Computed values

Formula & Symmetry & System & Functional & Remark & net magnetic moment μ [Bohr magnetons per atom] \\
\hline
WFeCo₆ & P4/mmm & - & GGA-PBEsol & not the ground state; doubtful & 0.00 \\
FeCoSi & Pnma & at 7.5 gigapascals & r2SCAN meta-GGA & - & 1.06 \\